DFT results

With r²SCAN, we obtain for Cu3AuZn (space group C2/c) a volume of 13.2 Å³ per atom. Calculations on G-phase MnAl12 with PET-OMAD-S (machine-learned potential) yield a volume of 15.7 Å³ per atom. With PBEsol, we obtain for ordered Sr2.5Ca0.5Li2 (space group No. 123) a volume of 38.7 Å³ per atom. Calculations on ordered MnIn0.5Al0.5 (space group No. 123) with PBEsol (remark: doubtful: the cells may differ in a second way, such as a distortion that only some of them made, so their differences needn't come from the stated change) yield an energy of formation of 0.02 eV per atom. Calculations on K2LaNb5O15 (space group No. 127) (biaxially strained by -3.6% in the (001) plane) with PBEsol yield a volume of 12.7 Å³ per atom. Calculations on Sc5C (space group No. 166) (+3% [11-20]/[1-100] shear strain) with r²SCAN yield a mean distance to the nearest neighbour of 2.767 Å, a shortest distance from C to its first shell of neighbours of 2.263 Å and a longest distance from C to its first shell of neighbours of 2.295 Å. With r²SCAN+rVV10, we obtain for Ca2RuIrO6 (space group C2/m) (remark: doubtful: the run may have ended in a false, metastable or unconverged electronic or spin state) a density of states within about 0.2 eV of the Fermi level of 0.457 states/eV per atom, a spin polarisation near the Fermi level of -18.05 % and a largest spin moment on one atom of 1.431 μB. Calculations on Cd2Ge2Sb3P (space group No. 5) with PBEsol yield a volume of 28.5 Å³ per atom.